Simulation summary

Within r2SCAN, HfCu5Al7 (space group Imm2) is found to have an energy of formation of -0.31 eV/atom.

Within r2SCAN, Cu2PS4 (space group I-4) is found to have an energy of formation of -0.31 eV/atom.

Ag2ZnSiSe4 (space group I-4) was studied in HSE06+D3, where its energy of formation equals -0.46 eV/atom.

Within r2SCAN+rVV10, monoclinic Sr2SiO4 is found to have an energy of formation of -3.36 eV/atom. Experimentally, it has a formation enthalpy of -2329 kJ/mol (monoclinic).

Na2HgSiSe4 (space group I-42m) was studied in r2SCAN+rVV10, where its energy of formation equals -0.79 eV/atom.

Cu3VO6 (space group Cmc21) was studied in r2SCAN+U, where its energy of formation equals -1.27 eV/atom.

HgAl2O4 (space group Fd-3m) was studied in r2SCAN, where its energy of formation equals -2.39 eV/atom.

V3Te4Se2 (space group C2/m) was studied in r2SCAN+rVV10, where its energy of formation equals -0.59 eV/atom.

Within r2SCAN+rVV10, tetradymite-type Bi2Te2Se (space group R-3m) is found to have an energy of formation of -0.34 eV/atom. Measurements on it find a formation enthalpy of -112 kJ/mol.

Within r2SCAN, Co10Ge3O16 (space group R-3m) is found to have an energy of formation of -1.35 eV/atom.

Li24Nb7PO32 (space group R3m) was studied in HSE06, where its energy of formation equals -2.45 eV/atom.

Ni40B16P (space group P1) (spin-paired calculation) was studied in r2SCAN, where its energy of formation equals -0.26 eV/atom.

ZrNi5Zn7 (space group Imm2) was studied in r2SCAN, where its energy of formation equals -0.26 eV/atom.

Within r2SCAN+rVV10, NaGa(SO4)2 (space group C2/m) is found to have an energy of formation of -1.79 eV/atom.

Within r2SCAN+rVV10, NaInSnSe4 (space group I-4) is found to have an energy of formation of -0.72 eV/atom.

Sc3TeS (space group Pnma) was studied in r2SCAN, where its energy of formation equals -1.38 eV/atom.